According to HSE06-D3(BJ)//r²SCAN+rVV10, tricarbonyl(trimethylenemethane)ruthenium adsorbed on a full inhibitor layer of CF3COOH (bound by CF3COOH + OH* → C2O2F3* + H2O; 3.4 per nm²) on a-SiO2 (4.1 OH/nm²) (A = 1.45 nm² per cell) (remark: not checked against measurements; one patch of a glass that a learned potential made; the slab has a lower form) has a molecular adsorption energy, E(surface + molecule) − E(surface) − E(molecule) of -0.52 eV.